Calculated properties

[scalar-relativistic r2SCAN] an isolated pair of neutral Lu and Re atoms, lowest electronic state found, the interaction energy over the bare nuclei's repulsion (remark: not checked against measurements): screening function φ(0.9 Å) = 0.00511, screening function φ(1 Å) = 0.00333